DFT results

crystal  space group  system  theory  remark  ideal strength under uniaxial strain (first maximum of the true stress) [GPa]  nominal tensile strain at the stress maximum [%]  ratio of theoretical strength to longitudinal modulus
ZnO  P6₃mc  wurtzite-type, uniaxial deformation normal to (11-20) without Poisson relaxation  r²SCAN  not checked against measurements; in r2SCAN an instability sets in before the peak  27.6  24  0.130
CoAl  Pm-3m  in uniaxial strain normal to (111), lateral lattice held  r²SCAN  not checked against measurements; run without spin, though a magnetic state lies lower at the highest stress  37.0  27  0.088